{"compound": "monoclinic HfO2", "space_group": "P21/c", "system": "Lu on Hf's site next to Nb on Hf's site, charge -1, spin 1/2, about C1 symmetry, nucleus: O with 3 Hf at 2.11 to 2.27 Å and 1 Nb at 2.21 Å, 2.21 Å from the atom with the most spin", "method": "r2SCAN on HSE06 geometries", "remark": "in a test radical the isotropic part was over 25% off the all-electron value", "isotropic ¹⁷O hyperfine coupling a [MHz]": -2.53, "axial ¹⁷O hyperfine coupling b (A∥ = a + 2b) [MHz]": -3.29}
{"compound": "baddeleyite (zirconia)", "system": "Au-for-Zr substitution, spin state with total moment 0 μB for defect charge +1 and 1 μB for defect charge 0", "method": "DFT (r2SCAN)", "remark": "one charge is never the lowest (negative U); this method missed its lab check", "transition level above valence band (+1/0) [eV]": 0.71, "transition level below conduction band (+1/0) [eV]": 3.44}
{"compound": "amorphous Ga-Zn oxide (Ga:Zn = 1:2)", "system": "Zn atom (bonded to 4 O; 2.60 Å from the defect) at interstitial H (charge -1; as a hydroxyl; nearest metals Zn at 2.4 Å, Zn at 2.5 Å, Zn at 2.6 Å, Zn at 2.6 Å and Ga at 3.2 Å)", "method": "HSE06 on r2SCAN geometries", "remark": "such values missed their lab check; a learned potential made the glass; metals trap two of the electrons, and in HSE06 such forms are almost never as stable as charge +1; includes a lasting rearrangement of the glass", "quadrupole coupling C_Q of ⁶⁷Zn [MHz]": 39.0}
{"compound": "amorphous indium gallium zinc oxide with an atomic ratio of In:Ga:Zn = 2:1:1", "system": "O atom (bonded to 2 In, 1 Ga and 1 Zn; 3.25 Å from the defect) at an O vacancy (charge 0; the missing O was bonded to 1 In, 2 Ga and 1 Zn; nearest metals Ga at 1.6 Å, Ga at 1.6 Å, In at 2.2 Å, Zn at 2.4 Å and In at 3.7 Å)", "method": "LAK on r2SCAN geometries", "remark": "such values missed their lab check; a learned potential made the glass", "quadrupole coupling C_Q of ¹⁷O [MHz]": -1.89}
{"compound": "reaction Ir(MeCp)(cod)* → Ir(cyclo[CCH2CH2CHCHCH2CH2CH])(MeCp)* + H* on Ir(111) precovered with 3.7 NH per nm²", "system": "1.61 nm² cell, cod: 1,5-cyclooctadiene", "method": "harmonic transition-state theory on r2SCAN+rVV10//rev-vdW-DF2", "remark": "the same calculation in rev-vdW-DF2 missed its lab check on clean surfaces' barriers; the layer has a lower arrangement that the search missed; the search may have missed a lower arrangement of the layer; any barrier to entering the layer is left out; may be too fast, as any rise to the separated fragments isn't counted", "log10 of the reaction probability per collision from the gas (300 °C, if the layer doesn't block it)": -0.9}
{"compound": "dititanium nitride", "space_group": "P4₂/mnm, no. 136", "system": "Rh-for-N substitution", "method": "PBEsol on r2SCAN geometries", "remark": "not checked against measurements", "solution energy (against bulk Rh and N2) [eV]": 7.14}
{"compound": "a Ga vacancy near the interface of SiO2 on the polar faces of GaN", "system": "6.0 Å into the GaN from interface 1, the Ga face, (0001), of GaN against SiO2, at a site bonded to 4 N", "method": "hybrid DFT (HSE06)", "remark": "one site in one model; the defect moves or rebonds away from this site", "net spin moment (charge state +3) [μB]": 0.00, "shortest distance across the vacancy, N-N (charge state +3) [Å]": 1.52}
{"compound": "H-covered GaP(001)-2×2", "system": "neutral O atom on P's site, one H on each dimer, 1.18 nm² cell", "method": "r2SCAN+rVV10", "remark": "includes a rearrangement of the surface", "mean length of the O atom's bonds to the host (in the third atomic layer) [Å]": 2.08, "mean length of the O atom's bonds to the host (in the seventh atomic layer) [Å]": 2.12}
{"compound": "zinc-blende ZnSe", "space_group": "F-43m", "system": "Cl on Se's site next to interstitial H, charge 0, atom: Cl with 4 Zn at 2.37 to 2.94 Å, part of the defect", "method": "HSE06 ΔSCF on r2SCAN geometries", "remark": "such values missed their lab check, which had only other elements", "core-level Cl 2p binding-energy shift (relative to Cl on Se's site at charge +1) [eV]": -0.99}
{"compound": "single Nb atom adsorbed at a close-packed step of V(110)", "method": "transition-state theory on RPBE with PBEsol's prefactor", "remark": "the same calculation in r2SCAN+rVV10 missed its lab check on barriers; the prefactor is assumed, and may be tenfold off", "rate per path of descending the step by exchange (25 °C) [s⁻¹]": 9.2e+09, "rate per path of descending the step by exchange (100 °C) [s⁻¹]": 2.7e+10, "rate per path of descending the step by exchange (250 °C) [s⁻¹]": 9.2e+10}
{"compound": "titanium disilicide", "space_group": "Fddd, no. 70", "system": "randomly distributed substitutional Mo on Ti sites, 2.9 defects per 100 lattice sites, i.e. 9% of the Ti sublattice", "method": "DFT (PBEsol)", "shortest distance from Mo to the nearest Mo [Å]": 3.19, "shortest distance from Mo to the nearest Ti [Å]": 3.16, "shortest distance from Mo to the nearest Si [Å]": 2.53, "shortest distance from Ti to the nearest Ti [Å]": 3.15, "shortest distance from Ti to the nearest Si [Å]": 2.52, "shortest distance from Si to the nearest Si [Å]": 2.49}
{"compound": "clean wurtzite ZnO(101̄0)", "system": "N atom (in FN; bonded to F, and to O of the surface) of reacted NF3 (split into FN (on O) and 2 × F (on Zn)), θ = 0.75 nm⁻²", "method": "r2SCAN on r2SCAN+rVV10 geometries", "remark": "other products may be lower; less sure, as electrons probably drifted into a level that the hole pulls down", "Bader charge of N (with the core hole, counting its charge) [e]": 0.29, "adsorbate's gain of Bader electrons with the core hole (which overstates the charge transfer)": 1.37}
{"compound": "H transfer to the surface (Co(CH₂CHCH₂)(CO)₃* → Co(CH₂CHCH)(CO)₃* + H*) on the Si-terminated CoSi₂(111) slab with a preadsorbed I layer of 6.1 atoms nm⁻²", "system": "surface cell area 1.49 nm²", "method": "RPBE//rev-vdW-DF2", "remark": "the barrier may be far too high, as the path may not begin at the reactant's lowest pose; the layer rearranges into a higher form than its reference, and a lower one may exist; the search may have missed a lower arrangement of the layer", "energy of the transition state relative to the gas-phase reactant [eV]": 3.01}
{"compound": "amorphous indium gallium zinc oxide with an atomic ratio of In:Ga:Zn = 1:4:1", "system": "Zn atom (bonded to 5 O; 3.87 Å from the defect) at an O vacancy holding one H (charge -1; as H on metal; the missing O was bonded to 1 In and 2 Ga; nearest metals In at 1.7 Å, Ga at 1.9 Å, Ga at 1.9 Å, Ga at 3.2 Å and Ga at 3.6 Å)", "method": "HSE06 on r2SCAN geometries", "remark": "such values missed their lab check; a learned potential made the glass; metals trap two of the electrons, and in HSE06 such forms are almost never as stable as charge +1", "quadrupole coupling C_Q of ⁶⁷Zn [MHz]": 18.4}
{"compound": "W_Ga defect near the interface between amorphous HfO₂ and the amorphous InGa₃Zn₂O₈ beneath it", "system": "d = 0.9 Å from interface 2 into a-InGa₃Zn₂O₈, local coordination 4 × O", "method": "DFT (r2SCAN)", "remark": "one site in one model; shallow levels aren't counted; includes a wider rearrangement of the stack", "stable charge across the gap of amorphous InGa3Zn2O8 [e]": 3}
{"compound": "gas-phase protolysis Cu(hfac)(vtms) + HI → Cu(vtms)I + Hhfac", "system": "Hhfac: hexafluoroacetylacetone (enol), hfac: hexafluoroacetylacetonate, vtms: vinyltrimethylsilane, SiC5H12", "method": "transition-state theory with Eckart tunneling on PBE0-D3(BJ)//ωB97X-D3(BJ)", "remark": "the same calculation in ωB97M-V missed its lab check on rates", "log10 of the rate constant in cm³ molecule⁻¹ s⁻¹ (100 °C, high-pressure limit)": -14.2, "log10 of the rate constant in cm³ molecule⁻¹ s⁻¹ (200 °C, high-pressure limit)": -14.1, "log10 of the rate constant in cm³ molecule⁻¹ s⁻¹ (300 °C, high-pressure limit)": -14.1, "log10 of the rate constant in cm³ molecule⁻¹ s⁻¹ (400 °C, high-pressure limit)": -14.1}
{"compound": "bare 4H-SiC(11-20)", "system": "C atom (in C2H3O2; bonded to 2 O and C, and to C of the surface) of reacted acetic acid (split into C2H3O2 (on C and Si) and H (on C)), coverage 0.93 per nm²", "method": "r2SCAN ΔSCF on r2SCAN+rVV10 geometries", "remark": "not checked against measurements; other products may be lower", "core-level C 1s binding-energy shift (relative to C bonded to 2 O and C in gaseous AcOH) [eV]": -1.85, "initial-state part of the C 1s shift (relative to C bonded to 2 O and C in gaseous AcOH) [eV]": 0.99, "final-state (screening) part of the C 1s shift (relative to C bonded to 2 O and C in gaseous AcOH) [eV]": -2.84}
{"compound": "single Ag adatom at a type-A step edge (square microfacet) of Os(0001)", "method": "transition-state theory on RPBE with r2SCAN+rVV10's prefactor", "remark": "the same calculation in r2SCAN+rVV10 missed its lab check on barriers", "rate per path of descending the step by a hop (25 °C) [s⁻¹]": 1.7e+10, "rate per path of descending the step by a hop (100 °C) [s⁻¹]": 4.1e+10}
{"compound": "bare hexagonal La2O3(0001)", "system": "etch step *OH + *OH → *O + H2O(g) (H2O forming from OH and a neighbouring OH; once the site has reacted with 2 HCl), 1.20 nm² cell", "method": "HSE06-D3(BJ)//r2SCAN+rVV10", "remark": "not checked against measurements; other bonds change too", "desorption energy of the gaseous product [eV]": 0.73}
{"compound": "vanadium nitride", "space_group": "P6̄m2, no. 187", "system": "Si interstitial migration", "method": "DFT (r2SCAN)", "remark": "not checked against measurements", "migration barrier (in all three dimensions) [eV]": 2.54, "solution energy at the highest saddle (against bulk Si) [eV]": 10.70}
{"compound": "amorphous Ga₂O₃", "system": "O atom (bonded to 3 Ga; 2.86 Å from the defect) at interstitial H (charge -1; as a hydroxyl; nearest metals Ga at 2.4 Å, Ga at 2.6 Å, Ga at 3.0 Å, Ga at 3.4 Å and Ga at 3.4 Å)", "method": "HSE06 on r2SCAN geometries", "remark": "such values missed their lab check; a learned potential made the glass; metals trap two of the electrons; includes a lasting rearrangement of the glass", "quadrupole coupling C_Q of ¹⁷O [MHz]": 6.56}
{"compound": "polar orthorhombic HfO₂ (space group 29) with cation-site Sc at 6.25% and compensating O vacancies on 1.56% of the O sublattice", "system": "(001) film, -2% biaxial strain, one Hf₃₀Sc₂O₆₃ SQS, lowest-barrier unconstrained switching path found, 32 f.u.", "method": "DFT (LDA)", "remark": "not checked against measurements; the path passes a structure below both polar states", "switching barrier [meV per formula unit]": 30.6}
{"compound": "gaseous Zn(NHtBu)", "system": "name: (tert-butylamido)zinc", "method": "G0W0@ωB97X-D3(BJ)//ωB97X-D3(BJ)", "remark": "not checked against measurements", "binding energy of occupied level 13 (counted from the highest, with levels of like energy grouped) [eV]": 15.2, "binding energy of occupied level 14 (counted from the highest, with levels of like energy grouped) [eV]": 15.2, "binding energy of occupied level 15 (counted from the highest, with levels of like energy grouped) [eV]": 15.7, "binding energy of occupied level 16 (counted from the highest, with levels of like energy grouped) [eV]": 16.8, "binding energy of occupied level 17 (counted from the highest, with levels of like energy grouped) [eV]": 16.9, "binding energy of occupied level 18 (counted from the highest, with levels of like energy grouped) [eV]": 18.1}
{"compound": "ferroelectric lithium niobate", "system": "Ir-for-Li substitution", "method": "DD-RSH-CAM", "remark": "spin-orbit coupling matters here, and is left out; less sure for a partly filled d or f shell", "transition level above valence band (+5/+4) [eV]": 1.90, "transition level below conduction band (+5/+4) [eV]": 4.30, "transition level above valence band (+4/+3) [eV]": 2.35, "transition level below conduction band (+4/+3) [eV]": 3.84, "transition level above valence band (+3/+2) [eV]": 2.84, "transition level below conduction band (+3/+2) [eV]": 3.35}